Computed values

[MACE-MPA-0 (machine-learned potential)] SnSi4C5 (P3m1, No. 156), substitutional germanium impurity at the silicon site (site 3 of 4), 1 of 12 replaced: substitutional energy = 1.18 eV
[r²SCAN+SOC] TiMo2Si6 (C222, No. 21), neutral interstitial boron atom, vs. pure elements, 36 atoms/cell (remark: doubtful: it includes the strain energy of another functional's geometry): ΔE_f = 1.51 eV